Computed values

| formula | symmetry | case | theory | remark | result |
|---|---|---|---|---|---|
| Rb3Cl2Br | P-3m1 | - | SevenNet-0+D3(BJ) (machine-learned potential) | - | bulk elastic modulus 14 GPa |
| Ge6SSe4Te | P3m1 | - | LDA | doubtful: it includes the strain energy of another functional's geometry | formation energy per atom -0.23 eV/atom |
| Hf2PdAl3 | R-3m | on the lattice of Hf2NiAl3 | SCAN | - | density of states within about 0.2 eV of the Fermi energy 0.757 states/eV per atom |
| YAlSbAsO8 | I-4m2 | - | r2SCAN+D3(BJ)-ATM+SOC | - | hole conductivity effective mass (directional harmonic mean) 1.775 mₑ |
| Ni4TiMg | F-43m | - | PBEsol | - | ħω_p (directional average) 2.506 eV; directionally averaged resistivity–mean free path product 20.17 10⁻¹⁶ Ω m²; Hill-averaged Poisson ratio 0.292; longitudinal acoustic velocity (polycrystalline average) 6.419 km s⁻¹; vt (polycrystal) 3.478 km s⁻¹; Debye temperature (elastic) 501.1 K |
| In2HgCdF10 | P-1 | - | r2SCAN | - | Voigt–Reuss–Hill shear modulus 13.59 GPa; VRH-averaged elastic modulus E 33.68 GPa; Hill-averaged Poisson ratio 0.239; longitudinal acoustic velocity (polycrystalline average) 2.659 km s⁻¹; vt (polycrystal) 1.557 km s⁻¹ |
| AlWS4 | Cmmm | - | HISS | - | theoretical Eg 0.00 eV |
| K4H2SeSI2 | Pm | - | LDA | - | hole conductivity effective mass (directional harmonic mean) 1.139 mₑ; K2HSI–K2HSeI mixing energy (P21/m endmembers as reference) 1.389 meV/atom |